Computed values

Within RPBE on r2SCAN geometries, Ir-site Ag in amorphous Ir45Ta55 (mean over sites) (remark: the same calculation in r2SCAN missed its lab check; a learned potential made the glass; only 2 sites gave a value; sites were chosen for an easy hop of the host's atom) is found to have a ΔEa vs Ir self-diffusion, vacancy hop (barrier difference − binding) of -0.40 eV.